AgCu2Sn4 [C2/m, monoclinic] by r²SCAN => compression modulus 72 GPa
AlPSSe3 [P1] by MACE-MPA-0+D3(BJ) (machine-learned potential) (remark: without LO-TO splitting) => highest-frequency Γ mode without LO–TO splitting 458 cm⁻¹
K3BP2 [C2/c] by GGA-PBEsol => mh* (harmonic average over directions) 1.169 m_0, G_VRH 8.32 GPa, Hill-averaged Young's modulus 21.93 GPa, Voigt-Reuss-Hill Poisson ratio ν_VRH 0.318, isotropic aggregate VP 4.083 km s⁻¹
Co5Ir2Pt3 [P3m1, trigonal] by v2-sregTM => total magnetic moment per atom 1.05 μB/atom
corundum-type Mg4O9Ta2, at p = 3 GPa by GGA-PBEsol => electron band mass 1.10 m_0
AsO8Sc2V [Amm2, orthorhombic], in the Sc2NbVO8 lattice by r²SCAN => electron band mass 1.91 m_0
CoNiSi2 [P21, monoclinic], +3.6% equibiaxial strain in (010), other strain components zero by GGA-PBEsol => strain energy 39.31 meV/atom, average in-plane normal stress (+ tensile, − compressive) 14.89 GPa
CrPd2 [Fmmm, orthorhombic] by LDA => total magnetic moment per atom 0.00 μB/atom
BInPSb [P3m1, trigonal] by GGA-PBEsol (remark: without LO-TO splitting) => highest-frequency Γ mode without LO–TO splitting 658 cm⁻¹
CsInAs [C2/m] by MACE-MPA-0 (machine-learned potential) => lowest optical phonon frequency at Γ (imaginary shown as negative) 46.23 cm⁻¹
ordered Na0.8Li0.2I [R-3m, rhombohedral] by HSE => unit-cell parameter a 4.511 Å, c 55.64 Å, D_calc 3.726 g/cc, mean nearest-neighbor separation 3.182 Å, shortest center-to-vertex distance in the Na coordination polyhedron 3.223 Å, longest Na bond length in the first coordination shell 3.237 Å
In2MgSSeTe2 [Pc, monoclinic] by r2SCAN+SOC (remark: doubtful: it includes the strain energy of another functional's geometry) => formation energy from the elements -0.78 eV atom⁻¹